Computed values

r2SCAN+U predicts that orthorhombic La2Mo2O7 (Pnnm) has an effective mass of electrons of 1.40 m_0. r2SCAN+U predicts that CoPa2SnO8 (Cmmm) has a mean atomic volume of 13.5 Å^3/atom. r²SCAN predicts that cubic AgPt7 (Fm-3m) has a spectral reflectance R(λ) at 450 nm of 67 %, a spectral reflectance R(λ) at 550 nm of 75 %, a spectral reflectance R(λ) at 633 nm of 77 % and a spectral reflectance R(λ) at 650 nm of 77 %. r2SCAN+rVV10 predicts that trigonal I6PuRbSn (P312) has a magnitude of m_s(Pu) with SOC of 4.76 μB and a total spin moment M_spin with spin–orbit coupling (SOC) of 4.87 μB per formula unit. r2SCAN+rVV10 predicts that trigonal BiCaCl6K (P-31c) has a V_zz at the K nucleus of 0.17 ×10²¹ V/m², a (V_xx − V_yy)/V_zz at the K site of 0.00, a K quadrupolar coupling constant C_Q (absolute value) of 0.248 MHz, a highest-frequency K NQR line of 0.124 MHz, a V_zz at the Ca nucleus of 0.45 ×10²¹ V/m² and a (V_xx − V_yy)/V_zz at the Ca site of 0.00. r²SCAN predicts that orthorhombic AsBi2Rh3 (Cmc21) has a N(E_F) including spin-orbit coupling of 0.49 per eV per atom. r2SCAN+rVV10 gives rhombohedral Ba3LuS6Y (R-3c) a NN Lu–S separation of 2.65 Å, a NN Y–S separation of 2.78 Å and a NN Ba–S separation of 3.14 Å. r2SCAN+rVV10 gives CoHf6Br15 (Im-3m) a V_zz at the Co nucleus of 0.00 ×10²¹ V/m², a V_zz at the Hf nucleus of -11.4 ×10²¹ V/m², a (V_xx − V_yy)/V_zz at the Hf site of 0.00, a Hf quadrupolar coupling constant C_Q (absolute value) of 928 MHz and a highest-frequency Hf NQR line of 199 MHz.